Calculated properties

With DFT (r2SCAN), we obtain for an O atom (bonded to 2 Ga and 2 Zn; 3.10 Å from the defect) at an O vacancy (charge 0; the missing O was bonded to 2 Ga and 1 Zn; nearest metals Ga at 1.5 Å, Ga at 1.6 Å, Zn at 2.0 Å, Zn at 2.7 Å and Zn at 3.6 Å) in amorphous oxide of Ga and Zn in the atomic ratio 1:2 (remark: not checked against measurements; a learned potential made the glass; with the core hole its sign may differ) an initial-state O 1s binding-energy shift (relative to its element's mean in the defect-free film) of 0.02 eV and an initial-state O 1s binding-energy shift (relative to the same atom without the defect) of -0.18 eV. Calculations on an O atom (of a hydroxyl; neighbours Zn at 2.07 Å (which has 4 O), In at 2.17 Å (6 O), In at 2.29 Å (6 O); H at 0.991 Å; 0.99 Å from the defect) at interstitial H (charge -1; as a hydroxyl; nearest metals In at 2.5 Å, In at 2.5 Å, In at 2.8 Å, Zn at 2.8 Å and In at 3.0 Å) in amorphous phase of InGaZnO$_{4}$ (270 K/ps quench) with DFT (r2SCAN) (remark: not checked against measurements; a learned potential made the glass; metals trap two of the electrons, and in HSE06 such forms are almost never as stable as charge +1; without the cell's charged background, about 0.2 eV higher per unit of positive charge; with the core hole its sign may differ) yield an initial-state O 1s binding-energy shift (relative to its element's mean in the defect-free film) of 0.70 eV and an initial-state O 1s binding-energy shift (relative to the same atom without the defect) of 0.76 eV. Calculations on an O atom (bonded to 2 Ga and 1 Zn; 3.22 Å from the defect) at interstitial H (charge +1; as a hydroxyl; nearest metals Zn at 2.5 Å, Zn at 2.6 Å, Zn at 2.6 Å, Zn at 2.9 Å and Zn at 3.0 Å) in amorphous InGaZnO_x (In/Ga/Zn molar ratio 1/1/2) with DFT (r2SCAN) (remark: not checked against measurements; a learned potential made the glass; includes a lasting rearrangement of the glass; without the cell's charged background, about 0.2 eV higher per unit of positive charge; with the core hole its sign may differ) yield an initial-state O 1s binding-energy shift (relative to its element's mean in the defect-free film) of 0.14 eV and an initial-state O 1s binding-energy shift (relative to the same atom without the defect) of -0.04 eV. Calculations on an O atom (bonded to 2 Ga and 1 Zn; 3.81 Å from the defect) at interstitial H (charge -1; as H on metal; nearest metals Zn at 1.6 Å, Zn at 1.9 Å, Ga at 2.2 Å, Ga at 3.0 Å and Ga at 3.1 Å) in amorphous oxide of Ga and Zn in the atomic ratio 1:1 with DFT (r2SCAN) (remark: not checked against measurements; a learned potential made the glass; usually not the lowest form at this charge; without the cell's charged background, about 0.2 eV higher per unit of positive charge; with the core hole its sign may differ) yield an initial-state O 1s binding-energy shift (relative to its element's mean in the defect-free film) of 0.05 eV and an initial-state O 1s binding-energy shift (relative to the same atom without the defect) of -0.05 eV. Calculations on an O atom (bonded to 3 Ga; 3.11 Å from the defect) at an O vacancy (charge +2; the missing O was bonded to 1 Ga and 2 Zn; nearest metals Ga at 1.9 Å, Zn at 2.9 Å, Ga at 2.9 Å, Zn at 3.0 Å and Zn at 3.1 Å) in amorphous Ga-Zn oxide (Ga:Zn = 2:1) with DFT (r2SCAN) (remark: not checked against measurements; a learned potential made the glass; without the cell's charged background, about 0.2 eV higher per unit of positive charge; with the core hole its sign may differ) yield an initial-state O 1s binding-energy shift (relative to its element's mean in the defect-free film) of -0.16 eV and an initial-state O 1s binding-energy shift (relative to the same atom without the defect) of 0.47 eV. Calculations on an O atom (bonded to 1 In, 1 Ga and 2 Zn; 3.75 Å from the defect) at interstitial H (charge +1; as a hydroxyl; nearest metals Zn at 2.5 Å, Zn at 2.5 Å, In at 2.7 Å, Zn at 2.7 Å and In at 3.0 Å) in amorphous InGaZnO_x (In/Ga/Zn molar ratio 2/1/3) with DFT (r2SCAN) (remark: not checked against measurements; a learned potential made the glass; without the cell's charged background, about 0.2 eV higher per unit of positive charge; with the core hole its sign may differ) yield an initial-state O 1s binding-energy shift (relative to its element's mean in the defect-free film) of 0.04 eV and an initial-state O 1s binding-energy shift (relative to the same atom without the defect) of 0.07 eV. With DFT (r2SCAN), we obtain for an O atom (of a hydroxyl; neighbours In at 2.24 Å (which has 5 O), In at 2.25 Å (6 O), In at 2.37 Å (6 O); H at 0.993 Å; 0.99 Å from the defect) at interstitial H (charge -1; as a hydroxyl; nearest metals In at 2.6 Å, In at 2.8 Å, In at 2.9 Å, Ga at 3.0 Å and In at 3.1 Å) in amorphous InGaZnO_x (In/Ga/Zn molar ratio 2/2/1) (remark: not checked against measurements; a learned potential made the glass; the structure isn't a minimum in HSE06; metals trap two of the electrons, and in HSE06 such forms are almost never as stable as charge +1; includes a lasting rearrangement of the glass; without the cell's charged background, about 0.2 eV higher per unit of positive charge; with the core hole its sign may differ) an initial-state O 1s binding-energy shift (relative to its element's mean in the defect-free film) of 0.65 eV and an initial-state O 1s binding-energy shift (relative to the same atom without the defect) of 1.09 eV. With DFT (r2SCAN), we obtain for an O atom (bonded to 3 Ga; 2.73 Å from the defect) at an O vacancy holding one H (charge -1; as H on metal; the missing O was bonded to 4 Ga; nearest metals Ga at 1.2 Å, Ga at 1.5 Å, Ga at 3.2 Å, Ga at 3.4 Å and Ga at 3.4 Å) in amorphous Ga$_{2}$O$_{3}$ (remark: not checked against measurements; a learned potential made the glass; metals trap two of the electrons, and in HSE06 such forms are almost never as stable as charge +1; without the cell's charged background, about 0.2 eV higher per unit of positive charge; with the core hole its sign may differ) an initial-state O 1s binding-energy shift (relative to its element's mean in the defect-free film) of -0.44 eV and an initial-state O 1s binding-energy shift (relative to the same atom without the defect) of 0.02 eV. Calculations on an O atom (bonded to 2 In and 1 Ga; 2.24 Å from the defect) at interstitial H (charge -1; as H on metal; nearest metals In at 1.8 Å, In at 2.0 Å, Ga at 2.1 Å, In at 2.6 Å and In at 3.5 Å) in amorphous InGaZnO_x (In/Ga/Zn molar ratio 4/2/3) with DFT (r2SCAN) (remark: not checked against measurements; a learned potential made the glass; usually not the lowest form at this charge; without the cell's charged background, about 0.2 eV higher per unit of positive charge; with the core hole its sign may differ) yield an initial-state O 1s binding-energy shift (relative to its element's mean in the defect-free film) of -0.08 eV and an initial-state O 1s binding-energy shift (relative to the same atom without the defect) of -0.23 eV. Calculations on an O atom (bonded to 2 Ga and 1 Zn; 3.42 Å from the defect) at interstitial H (charge -1; as H on metal; nearest metals Ga at 1.6 Å, Zn at 1.9 Å, Ga at 2.5 Å, Zn at 3.2 Å and Zn at 3.5 Å) in amorphous In-Ga-Zn oxide (In:Ga:Zn = 1:3:6) with DFT (r2SCAN) (remark: not checked against measurements; a learned potential made the glass; usually not the lowest form at this charge; without the cell's charged background, about 0.2 eV higher per unit of positive charge; with the core hole its sign may differ) yield an initial-state O 1s binding-energy shift (relative to its element's mean in the defect-free film) of -0.40 eV and an initial-state O 1s binding-energy shift (relative to the same atom without the defect) of -0.32 eV. With DFT (r2SCAN), we obtain for an O atom (bonded to 1 In and 2 Ga; 3.75 Å from the defect) at interstitial H (charge -1; as H on metal; nearest metals In at 1.9 Å, In at 2.0 Å, Ga at 2.6 Å, In at 2.9 Å and Ga at 3.4 Å) in amorphous oxide of In and Ga in the atomic ratio 1:1 (remark: not checked against measurements; a learned potential made the glass; usually not the lowest form at this charge; includes a lasting rearrangement of the glass; without the cell's charged background, about 0.2 eV higher per unit of positive charge; with the core hole its sign may differ) an initial-state O 1s binding-energy shift (relative to its element's mean in the defect-free film) of 0.36 eV and an initial-state O 1s binding-energy shift (relative to the same atom without the defect) of -0.09 eV. Calculations on an O atom (bonded to 2 In and 2 Zn; 3.65 Å from the defect) at interstitial H (charge -1; as a hydroxyl; nearest metals Zn at 2.6 Å, In at 2.7 Å, In at 2.8 Å, Zn at 2.9 Å and Zn at 2.9 Å) in amorphous oxide of In and Zn in the atomic ratio 1:3 with DFT (r2SCAN) (remark: not checked against measurements; a learned potential made the glass; it may ionize in a larger cell; metals trap two of the electrons, and in HSE06 such forms are almost never as stable as charge +1; without the cell's charged background, about 0.2 eV higher per unit of positive charge; with the core hole its sign may differ) yield an initial-state O 1s binding-energy shift (relative to its element's mean in the defect-free film) of -0.56 eV and an initial-state O 1s binding-energy shift (relative to the same atom without the defect) of 0.05 eV.